Relaxed structures from a DFT study of the reaction O-H* + InMe2Cl → O-InMeCl* + CH4 (first ligand exchange) on hydroxylated bixbyite In2O3(111), with 3.4 bridging OH per nm²

They can include metastable forms and reference structures, such as a clean host or a free molecule. Learned potentials proposed many of the starting structures, and made any amorphous part.

A slab (CClH14In49O78), relaxed in r2SCAN+rVV10 with the first 49 atoms held:
143
Lattice="14.3236 0 0 -7.1618 12.4046 0 0 0 27.5" pbc="T T F"
H 4.276 0.312 6.001
H 11.913 3.546 6
H 5.291 8.563 6
H 0.086 6.326 6.257
H -1.729 9.163 6.256
H 1.632 9.319 6.257
O 4.125 0.157 6.938
O 12.12 3.493 6.937
O 5.232 8.755 6.94
O -0.043 6.332 7.211
O 1.694 9.202 7.21
O -1.659 9.272 7.21
O 3.449 5.996 7.622
O -3.696 6.416 7.621
O 0.241 12.394 7.621
O 8.838 3.029 7.812
O 5.363 3.233 7.812
O 7.277 6.14 7.812
O 10.528 0.13 7.859
O 2.008 3.218 7.858
O 8.942 9.052 7.859
In -1.904 5.331 8.169
In 3.492 8.091 8.17
In -1.595 11.385 8.169
In 3.666 1.933 8.328
In 7.031 1.986 8.265
In 10.812 2.209 8.328
In 9.084 5.096 8.264
In 5.364 5.319 8.264
In 7 8.26 8.328
In -0.003 8.269 8.389
In 1.7 5.216 8.525
In -3.497 8.32 8.525
In 1.79 11.269 8.525
In 0.347 2.245 8.673
In -5.394 10.978 8.673
In 5.04 11.583 8.672
O 1.87 0.644 8.817
O 12.826 1.298 8.816
O 6.782 10.46 8.818
O -0.257 4.351 9.133
O 3.517 10.007 9.134
O -3.268 10.448 9.133
O 5.279 0.783 9.196
O 11.002 4.181 9.196
O 5.198 7.437 9.195
O -1.653 7.294 9.305
O 1.667 7.327 9.305
O -0.021 10.185 9.306
O 7.325 2.227 10.34
O 5.446 4.941 10.329
O 8.723 5.186 10.339
O 10.541 1.831 10.55
O 3.475 2.353 10.523
O 7.45 8.203 10.521
O 1.943 4.889 10.685
O -3.901 8.276 10.694
O 1.953 11.654 10.707
O 0.299 2.03 10.837
O -5.548 11.14 10.83
O 5.261 11.646 10.842
In 12.549 1.353 11.148
In 2.052 0.87 11.168
In 5.388 1.311 11.187
In 10.5 4.032 11.212
In 5.566 7.073 11.21
In 6.896 10.179 11.161
In 0.002 4.147 11.307
In -3.579 10.336 11.314
In 3.574 10.336 11.314
In 7.158 4.118 11.366
In 0.264 10.483 11.44
In 8.769 1.183 11.537
In 3.811 4.229 11.469
In 1.781 6.93 11.452
In 8.905 6.977 11.466
In -2.061 7.389 11.46
O -0.29 6.26 11.77
O 1.859 9.034 11.774
O -1.592 9.54 11.789
O -1.924 3.397 11.931
O 5.19 9.045 11.952
O -3.262 12.39 11.951
O 6.855 0.056 12.088
O 10.837 5.917 12.131
O 3.759 6.436 12.131
O 5.592 3.043 12.386
O 8.884 3.255 12.392
O 6.996 6.017 12.374
O 1.632 0.974 13.297
O 12.676 0.96 13.265
O 7.261 10.452 13.257
O 0.277 3.969 13.474
O 3.306 4.086 13.468
O 9.028 7.468 13.467
O -3.878 10.186 13.475
O 3.547 10.675 13.473
O 9.057 0.732 13.654
O 1.487 7.002 13.8
O -1.86 7.622 13.789
In 2.099 9.093 13.94
O 0.364 10.263 13.91
In -0.339 6.04 13.956
In -1.788 9.678 13.97
In -1.659 3.073 14.104
In 5.386 9.45 14.115
In -3.741 12.34 14.113
In 7.115 0.082 14.208
In 7.158 12.368 14.219
In 3.49 6.076 14.335
In 10.654 6.336 14.332
In 10.972 0.191 14.405
In 1.867 2.933 14.481
In 8.942 2.956 14.477
In 5.18 3.199 14.455
In 7.276 6.293 14.451
In 8.755 9.288 14.458
O -1.994 5.072 14.777
O 3.785 8.169 14.778
O -1.857 11.614 14.785
O 7.001 2.138 14.889
O 10.89 2.315 14.943
O 8.942 5.043 14.889
O 5.453 5.256 14.89
O 3.654 1.842 15.03
O 6.918 8.293 15.042
O 5.565 11.341 15.267
O 0.005 1.95 15.355
O -5.467 11.404 15.395
O 2.166 4.804 15.684
O -4.08 8.13 15.679
H -0.167 1.818 16.304
H -5.47 11.56 16.347
O 3.215 12.219 16.489
H 2.255 4.806 16.641
H -4.165 8.019 16.63
H 10.251 0.696 16.86
In 4.961 11.239 17.253
H 4.389 8.641 17.428
Cl 13.501 0.602 18.16
C 4.66 9.354 18.206
H 5.581 9.038 18.692
H 3.862 9.435 18.941

A slab (CClH14In49O78), relaxed in r2SCAN+rVV10 with the first 49 atoms held:
143
Lattice="14.3236 0 0 -7.1618 12.4046 0 0 0 27.5" pbc="T T F"
H 4.276 0.312 6.001
H 11.913 3.546 6
H 5.291 8.563 6
H 0.086 6.326 6.257
H -1.729 9.163 6.256
H 1.632 9.319 6.257
O 4.125 0.157 6.938
O 12.12 3.493 6.937
O 5.232 8.755 6.94
O -0.043 6.332 7.211
O 1.694 9.202 7.21
O -1.659 9.272 7.21
O 3.449 5.996 7.622
O -3.696 6.416 7.621
O 0.241 12.394 7.621
O 8.838 3.029 7.812
O 5.363 3.233 7.812
O 7.277 6.14 7.812
O 10.528 0.13 7.859
O 2.008 3.218 7.858
O 8.942 9.052 7.859
In -1.904 5.331 8.169
In 3.492 8.091 8.17
In -1.595 11.385 8.169
In 3.666 1.933 8.328
In 7.031 1.986 8.265
In 10.812 2.209 8.328
In 9.084 5.096 8.264
In 5.364 5.319 8.264
In 7 8.26 8.328
In -0.003 8.269 8.389
In 1.7 5.216 8.525
In -3.497 8.32 8.525
In 1.79 11.269 8.525
In 0.347 2.245 8.673
In -5.394 10.978 8.673
In 5.04 11.583 8.672
O 1.87 0.644 8.817
O 12.826 1.298 8.816
O 6.782 10.46 8.818
O -0.257 4.351 9.133
O 3.517 10.007 9.134
O -3.268 10.448 9.133
O 5.279 0.783 9.196
O 11.002 4.181 9.196
O 5.198 7.437 9.195
O -1.653 7.294 9.305
O 1.667 7.327 9.305
O -0.021 10.185 9.306
O 7.324 2.227 10.34
O 5.446 4.941 10.329
O 8.723 5.186 10.34
O 10.541 1.831 10.55
O 3.475 2.353 10.523
O 7.451 8.203 10.522
O 1.942 4.889 10.685
O -3.901 8.276 10.694
O 1.953 11.654 10.707
O 0.299 2.03 10.837
O -5.548 11.14 10.831
O 5.261 11.646 10.842
In 12.549 1.353 11.148
In 2.052 0.87 11.168
In 5.388 1.311 11.187
In 10.5 4.032 11.212
In 5.566 7.073 11.21
In 6.896 10.18 11.161
In 0.002 4.147 11.307
In -3.579 10.336 11.314
In 3.573 10.336 11.314
In 7.158 4.118 11.367
In 0.264 10.483 11.439
In 8.769 1.183 11.537
In 3.811 4.229 11.469
In 1.781 6.93 11.452
In 8.905 6.977 11.466
In -2.061 7.388 11.46
O -0.29 6.26 11.77
O 1.859 9.034 11.774
O -1.592 9.54 11.789
O -1.924 3.397 11.931
O 5.19 9.045 11.952
O -3.262 12.39 11.951
O 6.855 0.056 12.088
O 10.836 5.917 12.132
O 3.759 6.436 12.131
O 5.593 3.042 12.387
O 8.884 3.255 12.393
O 6.996 6.017 12.374
O 1.633 0.975 13.297
O 12.676 0.96 13.265
O 7.261 10.453 13.257
O 0.278 3.969 13.474
O 3.306 4.086 13.469
O 9.028 7.468 13.468
O -3.878 10.186 13.476
O 3.547 10.675 13.472
O 9.057 0.732 13.654
O 1.488 7.002 13.801
O -1.859 7.622 13.789
In 2.099 9.094 13.941
O 0.364 10.263 13.91
In -0.339 6.04 13.957
In -1.789 9.678 13.971
In -1.659 3.072 14.104
In 5.386 9.451 14.114
In -3.741 12.341 14.113
In 7.116 0.081 14.208
In 7.158 12.368 14.22
In 3.49 6.077 14.335
In 10.654 6.336 14.332
In 10.971 0.191 14.406
In 1.868 2.933 14.482
In 8.942 2.955 14.477
In 5.181 3.199 14.455
In 7.276 6.293 14.451
In 8.754 9.289 14.458
O -1.994 5.071 14.776
O 3.786 8.169 14.777
O -1.857 11.613 14.785
O 7.002 2.137 14.889
O 10.89 2.313 14.943
O 8.942 5.042 14.888
O 5.453 5.257 14.891
O 3.655 1.842 15.03
O 6.918 8.293 15.041
O 5.564 11.343 15.267
O 0.005 1.95 15.356
O -5.468 11.404 15.395
O 2.166 4.804 15.684
O -4.079 8.131 15.679
H -0.169 1.818 16.305
H -5.471 11.561 16.347
O 3.205 12.196 16.484
H 2.256 4.806 16.641
H -4.16 8.023 16.631
H 10.215 0.662 16.872
In 4.959 11.232 17.252
H 4.491 8.612 17.425
Cl 13.485 0.605 18.16
C 4.678 9.346 18.209
H 5.575 9.079 18.762
H 3.828 9.399 18.886
